Formula & Space group & Functional & Remark & Result \\
\hline
Hf2CoGe & Amm2 & r2SCAN & - & average QTAIM charge of Hf 1.48 e; average QTAIM charge of Co -1.33 e; average QTAIM charge of Ge -1.63 e \\
BaMnIrP2 & I-4m2 & r2SCAN & - & formation enthalpy -0.96 eV/atom \\
D03 Cu$_{3}$Al & - & r2SCAN & - & occupation n_3d per Cu atom 9.7; Cu 3d-band center vs. E$_{F}$ (occupied states) -3.52 eV; occupation n_3p per Al atom 2.9; Al 3p-band center vs. E$_{F}$ (occupied states) -3.94 eV \\
BaIn2Sb2 & P63/mmc & r2SCAN+rVV10 & - & Sb 5s-band center vs. E$_{F}$ (occupied states) -9.73 eV; occupation n_5p per Sb atom 4.0; Sb 5p-band center vs. E$_{F}$ (occupied states) -2.80 eV \\
TaVRu2Sb2 & Pm & r2SCAN & - & formation enthalpy -0.38 eV/atom \\
VAsO2 & C2/m & r2SCAN+U & - & 11 component of the elastic stiffness tensor in Voigt notation 190 GPa; 12 component of the elastic stiffness tensor in Voigt notation 60.3 GPa; 13 component of the elastic stiffness tensor in Voigt notation 96.5 GPa; 22 component of the elastic stiffness tensor in Voigt notation 241 GPa; 23 component of the elastic stiffness tensor in Voigt notation 69.6 GPa; 33 component of the elastic stiffness tensor in Voigt notation 391 GPa \\
triclinic C$_{8}$H$_{4}$F$_{4}$N$_{2}$O & P$\bar{1}$ & r2SCAN+rVV10 shifted to the HSE06 gap & - & refractive index n for 589 nm light polarised at 39° to the c axis 1.44; refractive index at 589 nm in a direction 13° from the b axis 1.82; refractive index n at 49° from [100] (λ = 589 nm) 2.00 \\
monoclinic Cu$_{2}$NiSnO$_{4}$ & P2/m & r2SCAN+U & - & magnetic moment 0.00 μB per atom \\
Cs2RbTlCl4 & P2/m & r2SCAN+rVV10 & - & volume 37.2 Å³/atom \\
trigonal V$_{4}$Au$_{2}$CN & P$\bar{3}$m1 & r2SCAN & metallic, and in good metals electrons carry most of the heat & electronic heat conductivity λ$_{e}$ at 300 K by the Wiedemann–Franz–Lorenz law 25 W m-1 K-1; B/G 2.20; speed of sound (longitudinal) 5.44 km s⁻¹; shear wave velocity 2.90 km s⁻¹; mean sound velocity v$_{m}$ 3.24 km s⁻¹; Debye temperature 417 K; glass limit of κ$_{lat}$ 1.2 W m-1 K-1 \\
Y2Ni4GaSi3 & P-4m2 & r2SCAN & - & EFG V$_{zz}$ (Y) 3.33 ×10²¹ V/m²; Y-site field-gradient asymmetry parameter 0.33; EFG V$_{zz}$ (Ga) -5.09 ×10²¹ V/m²; Ga-site field-gradient asymmetry parameter 0.00; absolute value of eQV_zz/h at the gallium nucleus 21.1 MHz; highest-frequency Ga NQR line 10.5 MHz \\
triclinic C$_{11}$H$_{11}$N$_{5}$O$_{5}$ & P$\bar{1}$ & r2SCAN+rVV10 shifted to the HSE06 gap & - & long-wavelength refractive index 1.83; high-frequency dielectric constant ε$_{∞}$ 3.34; index of refraction at 589 nm 1.91; birefringence Δn at long wavelengths 0.488; Δn(589 nm) 0.545; threshold energy for direct absorption of 1 per micrometer 2.29 eV \\